DFT results

| crystal | space group | method | result |
|---|---|---|---|
| tetragonal Sc5Co2IrIn2 | P4/mbm | r2SCAN meta-GGA | average atomic basin volume of scandium from Bader analysis 11.6 Å3; average atomic basin volume of cobalt from Bader analysis 21.2 Å3; average atomic basin volume of iridium from Bader analysis 30.0 Å3; average atomic basin volume of indium from Bader analysis 28.9 Å3 |
| cubic Fe2MnSb | Fm-3m | r2SCAN meta-GGA | average atomic basin volume of iron from Bader analysis 12.4 Å3; average atomic basin volume of manganese from Bader analysis 11.6 Å3; average atomic basin volume of antimony from Bader analysis 19.2 Å3 |
| RbK2LuV2O8 | P-3m1 | r2SCAN meta-GGA | average atomic basin volume of rubidium from Bader analysis 26.1 Å3; average atomic basin volume of potassium from Bader analysis 18.7 Å3; average atomic basin volume of lutetium from Bader analysis 11.8 Å3; average atomic basin volume of vanadium from Bader analysis 7.5 Å3; average atomic basin volume of oxygen from Bader analysis 17.2 Å3 |
| Y3Ni3Al8 | C2/m | r2SCAN meta-GGA | average atomic basin volume of yttrium from Bader analysis 15.5 Å3; average atomic basin volume of nickel from Bader analysis 24.7 Å3; average atomic basin volume of aluminum from Bader analysis 15.1 Å3 |
| tetragonal Ca5Ga2Al | I4/mcm | r2SCAN meta-GGA | average atomic basin volume of calcium from Bader analysis 17.7 Å3; average atomic basin volume of gallium from Bader analysis 41.6 Å3; average atomic basin volume of aluminum from Bader analysis 67.5 Å3 |
| cubic Fr2UBr6 | Fm-3m | r²SCAN+U | average atomic basin volume of francium from Bader analysis 45.3 Å3; average atomic basin volume of uranium from Bader analysis 19.9 Å3; average atomic basin volume of bromine from Bader analysis 41.8 Å3 |
| YPdPtAl | P63mc | r2SCAN meta-GGA | average atomic basin volume of yttrium from Bader analysis 14.6 Å3; average atomic basin volume of palladium from Bader analysis 23.2 Å3; average atomic basin volume of platinum from Bader analysis 28.2 Å3; average atomic basin volume of aluminum from Bader analysis 8.7 Å3 |
| Ba2CoF6 | Cmce | r²SCAN+U | average atomic basin volume of barium from Bader analysis 23.4 Å3; average atomic basin volume of cobalt from Bader analysis 9.3 Å3; average atomic basin volume of fluorine from Bader analysis 15.7 Å3 |
| rhombohedral Cs3Ac3ThSe8 | R-3m | r²SCAN+rVV10 | average atomic basin volume of cesium from Bader analysis 40.0 Å3; average atomic basin volume of actinium from Bader analysis 26.4 Å3; average atomic basin volume of thorium from Bader analysis 22.4 Å3; average atomic basin volume of selenium from Bader analysis 42.6 Å3 |
| tetragonal Dy11In6Si4 | I4/mmm | r2SCAN meta-GGA | average atomic basin volume of dysprosium from Bader analysis 19.0 Å3; average atomic basin volume of indium from Bader analysis 31.8 Å3; average atomic basin volume of silicon from Bader analysis 32.1 Å3 |
| monoclinic Cu2SiS3 | - | r2SCAN meta-GGA | average atomic basin volume of copper from Bader analysis 13.4 Å3; average atomic basin volume of silicon from Bader analysis 6.5 Å3; average atomic basin volume of sulfur from Bader analysis 23.8 Å3 |
| monoclinic NiSn6Bi | C2/m | r2SCAN meta-GGA | average atomic basin volume of nickel from Bader analysis 15.9 Å3; average atomic basin volume of tin from Bader analysis 29.5 Å3; average atomic basin volume of bismuth from Bader analysis 35.9 Å3 |
| triclinic FrMn(HSO4)(SO4)·2H2O | P1 | r²SCAN+U | average atomic basin volume of francium from Bader analysis 41.1 Å3; average atomic basin volume of manganese from Bader analysis 10.1 Å3; average atomic basin volume of hydrogen from Bader analysis 1.8 Å3; average atomic basin volume of sulfur from Bader analysis 3.6 Å3; average atomic basin volume of oxygen from Bader analysis 16.9 Å3 |
| CuAl2 | Pnma | r2SCAN meta-GGA | average atomic basin volume of copper from Bader analysis 23.8 Å3; average atomic basin volume of aluminum from Bader analysis 10.0 Å3 |
| tetragonal CaPt2Al2 | P4/nmm | r2SCAN meta-GGA | average atomic basin volume of calcium from Bader analysis 13.3 Å3; average atomic basin volume of platinum from Bader analysis 32.2 Å3; average atomic basin volume of aluminum from Bader analysis 7.3 Å3 |
| rhombohedral Sc4RuCu2Zn | R-3m | r2SCAN meta-GGA | average atomic basin volume of scandium from Bader analysis 11.3 Å3; average atomic basin volume of ruthenium from Bader analysis 26.9 Å3; average atomic basin volume of copper from Bader analysis 21.1 Å3; average atomic basin volume of zinc from Bader analysis 23.1 Å3 |
| La2IrZn | P21/m | r2SCAN meta-GGA | average atomic basin volume of lanthanum from Bader analysis 24.3 Å3; average atomic basin volume of iridium from Bader analysis 30.6 Å3; average atomic basin volume of zinc from Bader analysis 23.1 Å3 |
| orthorhombic CaCoB14 | Imma | r2SCAN meta-GGA | average atomic basin volume of calcium from Bader analysis 11.4 Å3; average atomic basin volume of cobalt from Bader analysis 8.8 Å3; average atomic basin volume of boron from Bader analysis 7.6 Å3 |
| orthorhombic Ce3Tl5 | Cmcm | r2SCAN meta-GGA | average atomic basin volume of cerium from Bader analysis 24.5 Å3; average atomic basin volume of thallium from Bader analysis 32.1 Å3 |
| orthorhombic PrPd2Si | Pnma | r2SCAN meta-GGA | average atomic basin volume of praseodymium from Bader analysis 19.4 Å3; average atomic basin volume of palladium from Bader analysis 20.0 Å3; average atomic basin volume of silicon from Bader analysis 15.7 Å3 |
| Ca2Cu4GaSn3 | P-4m2 | r2SCAN meta-GGA | average atomic basin volume of calcium from Bader analysis 14.6 Å3; average atomic basin volume of copper from Bader analysis 18.0 Å3; average atomic basin volume of gallium from Bader analysis 20.0 Å3; average atomic basin volume of tin from Bader analysis 26.3 Å3 |
| cubic MgIrCuZn | F-43m | r2SCAN meta-GGA | average atomic basin volume of magnesium from Bader analysis 5.0 Å3; average atomic basin volume of iridium from Bader analysis 24.3 Å3; average atomic basin volume of copper from Bader analysis 14.2 Å3; average atomic basin volume of zinc from Bader analysis 11.9 Å3 |
| monoclinic NbW2Mo8 | C2/m | r2SCAN meta-GGA | average atomic basin volume of niobium from Bader analysis 14.0 Å3; average atomic basin volume of tungsten from Bader analysis 17.0 Å3; average atomic basin volume of molybdenum from Bader analysis 15.8 Å3 |
| rhombohedral Cu2NiCr3Se8 | R-3m | r2SCAN meta-GGA | average atomic basin volume of copper from Bader analysis 14.9 Å3; average atomic basin volume of nickel from Bader analysis 11.0 Å3; average atomic basin volume of chromium from Bader analysis 10.4 Å3; average atomic basin volume of selenium from Bader analysis 25.2 Å3 |
| orthorhombic Li6CdTl5 | Immm | r2SCAN meta-GGA | average atomic basin volume of lithium from Bader analysis 3.8 Å3; average atomic basin volume of cadmium from Bader analysis 32.0 Å3; average atomic basin volume of thallium from Bader analysis 36.9 Å3 |
| monoclinic CoGe13Si17P | Pm | r2SCAN meta-GGA | average atomic basin volume of cobalt from Bader analysis 15.8 Å3; average atomic basin volume of germanium from Bader analysis 22.6 Å3; average atomic basin volume of silicon from Bader analysis 19.5 Å3; average atomic basin volume of phosphorus from Bader analysis 22.0 Å3 |
| rhombohedral Y3TiAl8 | R3m | r2SCAN meta-GGA | average atomic basin volume of yttrium from Bader analysis 16.6 Å3; average atomic basin volume of titanium from Bader analysis 15.8 Å3; average atomic basin volume of aluminum from Bader analysis 20.6 Å3 |
| monoclinic Na3LaY2Se6 | C2/m | r²SCAN+rVV10 | average atomic basin volume of sodium from Bader analysis 9.6 Å3; average atomic basin volume of lanthanum from Bader analysis 21.5 Å3; average atomic basin volume of yttrium from Bader analysis 15.2 Å3; average atomic basin volume of selenium from Bader analysis 38.8 Å3 |
| hexagonal Pd3Au3Ga2 | P-62m | r2SCAN meta-GGA | average atomic basin volume of palladium from Bader analysis 15.9 Å3; average atomic basin volume of gold from Bader analysis 18.6 Å3; average atomic basin volume of gallium from Bader analysis 11.6 Å3 |
| Y2Mn12P7 | P-6 | r2SCAN meta-GGA | average atomic basin volume of yttrium from Bader analysis 14.1 Å3; average atomic basin volume of manganese from Bader analysis 11.5 Å3; average atomic basin volume of phosphorus from Bader analysis 18.6 Å3 |
| monoclinic La2Cu2Zn | C2/c | r2SCAN meta-GGA | average atomic basin volume of lanthanum from Bader analysis 24.3 Å3; average atomic basin volume of copper from Bader analysis 19.7 Å3; average atomic basin volume of zinc from Bader analysis 22.0 Å3 |
| rhombohedral Rb2RuTa3O12 | R-3m | r2SCAN meta-GGA | average atomic basin volume of rubidium from Bader analysis 29.8 Å3; average atomic basin volume of ruthenium from Bader analysis 8.8 Å3; average atomic basin volume of tantalum from Bader analysis 8.9 Å3; average atomic basin volume of oxygen from Bader analysis 15.2 Å3 |